Simulation summary

trigonal Ga2CdPt2 (P-3m1)
functional: WC
remark: without LO-TO splitting
highest zone-center phonon: 226 cm-1

CaAg3Ga2 (Cmmm), +2% biaxial strain in the (001) plane
functional: HISS
remark: doubtful
energy relative to the unstrained cell: 6.373 meV/atom

tetragonal Cu2BaSi2N (I4/mmm)
functional: PBEsol
bulk modulus: 105 GPa

rhombohedral MoLa6O12 (R-3)
functional: HSE06
volume: 16 Å³/atom